First-principles data

| formula | space group | functional | result |
|---|---|---|---|
| CuO16P4V3 | Pm | r²SCAN+U | formation energy per atom -2.36 eV per atom |
| Al2PtV | P4/mmm | r²SCAN | orbital-resolved DOS at E_F for V 3d (eV⁻¹ per V atom) 0.90; orbital-resolved DOS at E_F for Pt 5d (eV⁻¹ per Pt atom) 0.12; orbital-resolved DOS at E_F for Al 3p (eV⁻¹ per Al atom) 0.16 |
| K2LiAsF6 | Fm-3m | r²SCAN shifted to the HSE06 gap | n(0) 1.59; optical dielectric constant 2.54; index of refraction at 589 nm 1.61; Abbe coefficient 40; energy at which direct absorption first reaches 1 per micrometre 6.30 eV; calculated absorption edge offset above E_g 0.33 eV |
| Cl7Nb3S | P3m1 | r²SCAN+rVV10 | S quadrupolar coupling constant C_Q (absolute value) 3.19 MHz; S NQR frequency ν_NQR (highest line) 1.60 MHz |
| CaSr11 | P4/mmm | r²SCAN | ρ 2.49 g/cc |
| VCrNiPt | Pmmm | r²SCAN | C11 249 GPa; C12 130 GPa; C13 141 GPa; C22 245 GPa; C23 137 GPa; C33 350 GPa |
| CsRb3Zn2H8 | P-3m1 | r²SCAN shifted to the HSE06 gap | n(0) 1.66; optical dielectric constant 2.76; index of refraction at 589 nm 1.70; Δn (long-wavelength limit) 0.026; double refraction for 589 nm light 0.035; Abbe coefficient 22 |
| K2NaSnAs2 | Ibam | r²SCAN+rVV10 | Na quadrupolar coupling constant C_Q (absolute value) 1.16 MHz; Na NQR frequency ν_NQR (highest line) 0.580 MHz; principal component of the electric field gradient at the tin site 1.44 ×10²¹ V/m²; η_Q(Sn) 0.47; principal component of the electric field gradient at the arsenic site -17.1 ×10²¹ V/m²; η_Q(As) 0.86 |
| LiPdGaF6 | P-31c | r²SCAN | modulus of rigidity 38.3 GPa; Young modulus 100 GPa; Poisson's ratio 0.31; ρ 4.83 g/cc; inverse volume compressibility 85.5 GPa; universal anisotropy factor A_U 1.0 |
| Al7La3Pd4 | C2/m | r²SCAN | reflectivity at 450 nm 54 %; reflectivity at 550 nm 59 %; reflectivity at 633 nm 62 %; reflectivity at 650 nm 63 % |
| Au11BaGe | C2/m | r²SCAN | volume-specific absorption cross-section σ_abs/V of a small sphere in H₂O (400–700 nm) 24 μm²/μm³; volume-specific absorption cross-section σ_abs/V of a small sphere in H₂O (700–1350 nm) 3.9 μm²/μm³ |
| Ag2Cl2CuF | Cmc21 | r²SCAN+rVV10 shifted to the HSE06 gap | a-axis refractive index at 589 nm 2.34; refractive index n along [010] at λ = 589 nm 2.56; real part of the refractive index for E ∥ c at 589 nm 2.31 |
| HfWCr4 | F-43m | r²SCAN | principal component of the electric field gradient at the hafnium site 0.00 ×10²¹ V/m²; principal component of the electric field gradient at the tungsten site 0.00 ×10²¹ V/m²; principal component of the electric field gradient at the chromium site -2.28 ×10²¹ V/m²; η_Q(Cr) 0.00; Cr quadrupolar coupling constant C_Q (absolute value) 8.27 MHz; Cr NQR frequency ν_NQR (highest line) 4.14 MHz |
| Ga4La2Pd3Pt | P-4m2 | r²SCAN | ħω_p (intraband, unscreened) 4.35 eV; minimum unscreened ħω_p over polarizations 2.93 eV; lowest plasmon energy 12.57 eV; negative of the ratio of the real to the imaginary part of the permittivity at 633 nm 0.49; solar absorptance of an opaque sample 35 %; luminous transmittance T_lum for a 10 nm thin film 35 % |
| thallium monosulfide | R-3m | r²SCAN+rVV10 | interband part of Im ε(ω) at a photon energy of 3 eV 10; interband part of Im ε(ω) at a photon energy of 5 eV 6.8 |
| CGeTi3 | Pnma | r²SCAN | interband part of Im ε(ω) at a photon energy of 3 eV 14; interband part of Im ε(ω) at a photon energy of 5 eV 11 |